DFT results

With PBEsol ΔSCF on r²SCAN+rVV10 geometries, we obtain for a surface N atom (bonded to 4 Al; 0.1 Å below the adsorbate-free surface's top heavy atom) beside reacted NF3 (split into N (on N) and 3 × F (on Al)) on clean AlN(10-10) surface (coverage 1.08 per nm²) (remark: its lab check passed, but had no case like this; other products may be lower) a core-level N 1s binding energy (from the vacuum level of the adsorbate-free surface, calibrated to one measured line) of 401.02 eV and a core-level N 1s binding-energy shift (relative to the substrate's own line) of -0.34 eV.

With HSE06 hybrid DFT, we obtain for fluorine incorporated in place of oxygen in an amorphous InGaZnO4 network quenched at 3 kelvin per picosecond (at an O site originally bonded to Ga at 1.82 Å, Zn at 1.91 Å, In at 2.07 Å, Fermi level at the conduction band minimum, against ½F2 and ½O2) (remark: a learned potential made the glass; not checked against measurements; one site in one model; the ion has left its site, so it's more like an interstitial near a neutral vacancy; includes a lasting rearrangement of the glass) a formation energy (charge -1) of 0.76 eV.

Calculations on Mg replacing Hf (MgHf) in HZO (HfZrO4) (Pc) (net spin 0 μB at charge 0 and 1 μB at charge -1) with HSE06 hybrid DFT (remark: the same atoms are lower as another defect; one charge is never the lowest (negative U); one vibration describes it poorly; the host also self-traps holes; such barriers missed their lab check, and real ones can be far lower) yield a classical capture barrier from the configuration-coordinate curves (hole capture at charge -1) of 0.46 eV.

With HSE06 hybrid DFT, we obtain for Ge_W in free-standing monolayer 2H-WS2 (remark: such values missed their lab check) a transition level above valence band (-1/-2) of 2.10 eV, a transition level below conduction band (-1/-2) of 0.27 eV and a transition level relative to the vacuum level (-1/-2) of -4.02 eV.